{"formula": "ZrTaNb2N4", "sg": "No. 25", "case": "-3% (001) biaxial strain", "xc": "r²SCAN", "density of states within about 0.2 eV of the Fermi level [states/eV per atom]": 0.299, "mean in-plane stress, positive in tension [GPa]": -21.70}
{"formula": "ZrMoN2", "sg": "No. 166", "xc": "GGA-PBE", "density of states within about 0.2 eV of the Fermi level [states/eV per atom]": 0.532, "mean Fermi velocity [10⁵ m/s]": 4.894}
{"formula": "Au5Bi", "sg": "R32", "case": "-0.8% uniaxial strain along [1-100]", "xc": "PBE+D3", "density of states within about 0.2 eV of the Fermi level [states/eV per atom]": 0.242, "energy relative to the unstrained cell [meV/atom]": 0.007, "uniaxial stress, positive in tension [GPa]": -0.014}
{"formula": "Co2SiGe", "sg": "No. 26", "xc": "LAK", "density of states within about 0.2 eV of the Fermi level [states/eV per atom]": 0.597}
{"formula": "Hg5S4Se", "sg": "No. 71", "xc": "GGA-PBE", "remark": "doubtful", "density of states within about 0.2 eV of the Fermi level [states/eV per atom]": 0.398}
{"formula": "KGdIr2S6", "sg": "No. 123", "xc": "GGA-PBE", "density of states within about 0.2 eV of the Fermi level [states/eV per atom]": 0.758, "spin polarisation near the Fermi level [%]": 4.23}
{"formula": "rutile-type chromium dioxide", "xc": "DFT-LDA", "density of states within about 0.2 eV of the Fermi level [states/eV per atom]": 0.286, "spin polarisation near the Fermi level [%]": 99.81, "largest spin moment on one atom [μB]": 1.719}
{"formula": "Al2TeSe", "sg": "P4/mmm", "case": "on the lattice of In2TeSe", "xc": "r²SCAN", "remark": "doubtful", "density of states within about 0.2 eV of the Fermi level [states/eV per atom]": 0.503, "mean Fermi velocity [10⁵ m/s]": 6.824}